DFT results

a free-standing (001) film of 6 cation layers cut from polar orthorhombic (Pca21) Hf0.5Zr0.5O2, polar axis c, Hf and Zr in alternate planes, with 3 H2O taken up on each face per 26 Å² cell, faces named by its polarization as cut by r2SCAN+rVV10 (remark: not checked against measurements; the film left that phase as it relaxed, and what it became depends on the search) => excess stress per surface in the direction of the 5.04 Å cell edge (positive values tensile) -1.71 N/m, surface excess stress per side of the slab, at right angles to the 5.04 Å cell axis (negative if compressive) 2.90 N/m, magnitude of the excess shear force per unit length per face along the 5.04 Å cell edge 0.26 N/m
unsupported 2-cation-layer HfO₂ (010) slab cleaved from the antipolar Pbca phase, pristine surface, indexed using lattice parameters 10.0, 5.2 and 5.0 Å by r2SCAN+rVV10 (remark: not checked against measurements; the film left that phase as it relaxed, and what it became depends on the search) => excess stress per surface in the direction of the 5.04 Å cell edge (positive values tensile) -1.54 N/m, surface excess stress per side of the slab, at right angles to the 5.04 Å cell axis (negative if compressive) -3.59 N/m, magnitude of the excess shear force per unit length per face along the 5.04 Å cell edge 0.00 N/m